Q: What does PBEsol+D3(BJ) give for HgBeZn2S2Se2 (P2) (remark: doubtful: it includes the strain energy of another functional's geometry)?
A: The mixing energy relative to HgZn3S2Se2 and HgBe3S2Se2 in the Cmm2 structure is -3.970 meV per atom.